Computed values

reaction Rh(acac)(cod)* → Rh(cyclo[CCH2CH2CHCHCH2CH2CH])(acac)* + H* on Rh(100), acac: acetylacetonate, cod: 1,5-cyclooctadiene by harmonic transition-state theory on RPBE//rev-vdW-DF2 => 200 °C forward rate constant, log10(k/s⁻¹) 11.6, 300 °C forward rate constant, log10(k/s⁻¹) 11.8, 400 °C forward rate constant, log10(k/s⁻¹) 11.9, 300 °C reverse rate constant per site at unit coverages, log10(k/s⁻¹) 7.4, log10 of the fraction of gas-phase collisions with the surface that lead to reaction at 300 °C -7.7
elementary step HCHO* → CH2* + O* over Mo(110) in the presence of 1.7 adsorbed PhEt molecules per nm², 1.75 nm² cell, PhEt: ethylbenzene by harmonic transition-state theory on RPBE//rev-vdW-DF2 (remark: the search may have missed a lower arrangement of the layer) => 200 °C forward rate constant, log10(k/s⁻¹) 7.2, 300 °C forward rate constant, log10(k/s⁻¹) 8.2, 400 °C forward rate constant, log10(k/s⁻¹) 9.0, 300 °C reverse rate constant per site at unit coverages, log10(k/s⁻¹) -6.6
reaction Ru(hfac)2(CO)2* → Ru(hfac)2(CO)* + CO* on Ru(0001) precovered with 3.8 CO per nm², 1.59 nm² cell, hfac: hexafluoroacetylacetonate by harmonic transition-state theory on rev-vdW-DF2 (remark: this method missed its lab check on clean surfaces' barriers; may be too fast, as any rise to the separated fragments isn't counted) => 200 °C forward rate constant, log10(k/s⁻¹) 10.4, 300 °C forward rate constant, log10(k/s⁻¹) 10.9, 400 °C forward rate constant, log10(k/s⁻¹) 11.2
the reaction Ir(CH2CHCH2)3* + H* → Ir(CH2CHCH2)2* + CH3CHCH2* on Ir(211) precovered with 5.5 H per nm², 1.82 nm² cell by harmonic transition-state theory on r2SCAN+rVV10//rev-vdW-DF2 (remark: the same calculation in rev-vdW-DF2 missed its lab check on clean surfaces' barriers; only an estimate, as no saddle converged; may be too fast, as any rise to the separated fragments isn't counted) => lg(kf/s⁻¹) at 200 °C, site-normalised, unit coverages 0.6, lg(kf/s⁻¹) at 300 °C, site-normalised, unit coverages 2.7, lg(kf/s⁻¹) at 400 °C, site-normalised, unit coverages 4.2